Computed values

Within HSEsol, InGa15Te8Se32 (space group I-4, #82) is found to have a calculated fundamental gap including spin–orbit effects of 2.20 eV, a density of 5.39 g/cm^3 and an energy relative to the most stable decomposition products of 2 meV/atom. Within hybrid DFT (HSE06), La11Y12SbO24(O2)12 (space group Cm) is found to have a calculated fundamental gap including spin–orbit effects of 4.48 eV. Within hybrid DFT (HSE06), TiSn9O20 (space group C2/m, #12) is found to have a calculated fundamental gap including spin–orbit effects of 3.27 eV. CaBe8Cd7Sn16P32 (space group P-4, #81) was studied in r2SCANh, where its calculated fundamental gap including spin–orbit effects equals 1.66 eV, its density equals 4.35 g/cm^3 and its energy relative to the most stable decomposition products equals 50 meV/atom. Mg4HgCd11Te16 (space group I-42m, #121) was studied in HSEsol, where its calculated fundamental gap including spin–orbit effects equals 1.49 eV, its density equals 5.48 g/cm^3 and its energy relative to the most stable decomposition products equals 3 meV/atom. Sr16Y8Ta7SbO48 (space group I4/m, #87) was studied in hybrid DFT (HSE06), where its calculated fundamental gap including spin–orbit effects equals 5.43 eV. Cu16InGa15Te16S16 (space group P1, #1) was studied in r2SCANh, where its calculated fundamental gap including spin–orbit effects equals 1.52 eV, its density equals 5.40 g/cm^3 and its energy relative to the most stable decomposition products equals 42 meV/atom. Within r2SCANh, Hf8Si(CN2)15N2 (space group P1, #1) is found to have a calculated fundamental gap including spin–orbit effects of 3.76 eV, a density of 3.77 g/cm^3 and an energy relative to the most stable decomposition products of 90 meV/atom. Within HSEsol, Cd3Zn8BeTe12 (space group P1, #1) is found to have a calculated fundamental gap including spin–orbit effects of 1.83 eV, a density of 5.77 g/cm^3 and an energy relative to the most stable decomposition products of 13 meV/atom. Within r2SCANh, Mg7CdAl16Ge8N32 (space group I-42m, #121) is found to have a calculated fundamental gap including spin–orbit effects of 4.43 eV, a density of 4.10 g/cm^3 and an energy relative to the most stable decomposition products of 44 meV/atom. Sc24Al40O95Te (space group P1) was studied in hybrid DFT (HSE06), where its calculated fundamental gap including spin–orbit effects equals 3.59 eV. Within HSEsol, TlAg3Cu4Al8Te16 (space group I-4, #82) is found to have a calculated fundamental gap including spin–orbit effects of 0.56 eV, a density of 5.43 g/cm^3 and an energy relative to the most stable decomposition products of 60 meV/atom. Within hybrid DFT (HSE06), Gd7YMo12O48 (space group Cm, #8) is found to have a calculated fundamental gap including spin–orbit effects of 5.05 eV. Within HSE06+D3, HgZnB4C16N16 (space group P-3m1) is found to have a calculated fundamental gap including spin–orbit effects of 6.30 eV, a density of 1.99 g/cm^3 and an energy relative to the most stable decomposition products of 651 meV/atom. Rb8Na16Sb7PSe32 (space group I-42m) was studied in HSEsol, where its calculated fundamental gap including spin–orbit effects equals 2.45 eV, its density equals 3.72 g/cm^3 and its energy relative to the most stable decomposition products equals 2 meV/atom. Ca8ZnFe6SnSi16O48 (space group C2, #5) was studied in r2SCAN+U, where its calculated fundamental gap including spin–orbit effects equals 3.07 eV. Be16Si16As31N (space group C2, #5) was studied in r2SCANh, where its calculated fundamental gap including spin–orbit effects equals 1.62 eV, its density equals 4.13 g/cm^3 and its energy relative to the most stable decomposition products equals 39 meV/atom. Cd8Al8Sb7PTe8 (space group P1, #1) was studied in HSEsol, where its calculated fundamental gap including spin–orbit effects equals 1.50 eV, its density equals 5.16 g/cm^3 and its energy relative to the most stable decomposition products equals 36 meV/atom. Within hybrid DFT (HSE06), Al8As7P (space group F-43m, #216) is found to have a calculated fundamental gap including spin–orbit effects of 1.93 eV, a density of 3.54 g/cm^3 and an energy relative to the most stable decomposition products of 4 meV/atom. TlBa16Cu31O32 (space group C2/m, #12) was studied in hybrid DFT (HSE06), where its calculated fundamental gap including spin–orbit effects equals 2.26 eV, its density equals 5.99 g/cm^3 and its energy relative to the most stable decomposition products equals 14 meV/atom. CaZn16Be15Se32 (space group I-4, #82) was studied in B3LYP, where its calculated fundamental gap including spin–orbit effects equals 3.44 eV, its density equals 4.60 g/cm^3 and its energy relative to the most stable decomposition products equals 43 meV/atom. Ca18ScGa17Se18S27 (space group P3m1, #156) was studied in hybrid DFT (HSE06), where its calculated fundamental gap including spin–orbit effects equals 1.92 eV. Ca15Bi32GeO64 (space group C2/m, #12) was studied in hybrid DFT (HSE06), where its calculated fundamental gap including spin–orbit effects equals 1.84 eV. Within r2SCANh, Ag16Ga8B8SeS31 (space group P1) is found to have a calculated fundamental gap including spin–orbit effects of 2.75 eV, a density of 4.75 g/cm^3 and an energy relative to the most stable decomposition products of 25 meV/atom. Mg24Al15SbN32 (space group P1, #1) was studied in r2SCANh, where its calculated fundamental gap including spin–orbit effects equals 2.47 eV, its density equals 3.30 g/cm^3 and its energy relative to the most stable decomposition products equals 150 meV/atom. Tl8Sn8SbP7S32 (space group P1, #1) was studied in HSEsol, where its calculated fundamental gap including spin–orbit effects equals 2.00 eV, its density equals 4.69 g/cm^3 and its energy relative to the most stable decomposition products equals 22 meV/atom. Within HSEsol, TiSn24Ge7O40 (space group P1, #1) is found to have a calculated fundamental gap including spin–orbit effects of 2.17 eV, a density of 5.84 g/cm^3 and an energy relative to the most stable decomposition products of 108 meV/atom. SrCa26(O2)27 (space group I4/mmm) was studied in hybrid DFT (HSE06), where its calculated fundamental gap including spin–orbit effects equals 5.01 eV. Within hybrid DFT (HSE06), Lu31ScO32(O2)16 (space group Cm, #8) is found to have a calculated fundamental gap including spin–orbit effects of 5.85 eV. In7Sb24AsS48 (space group Cm, #8) was studied in r2SCAN+rVV10, where its calculated fundamental gap including spin–orbit effects equals 1.32 eV. Ba3SrCa2W2O12 (space group P1) was studied in hybrid DFT (HSE06), where its calculated fundamental gap including spin–orbit effects equals 4.41 eV. Mg7HgZn4O12 (space group P3m1, #156) was studied in r2SCANh, where its calculated fundamental gap including spin–orbit effects equals 2.70 eV, its density equals 5.79 g/cm^3 and its energy relative to the most stable decomposition products equals 106 meV/atom.